trigonal As2EuMg2 (10-11) (P-3m1) by r2SCAN => surface formation energy 0.6 J m⁻²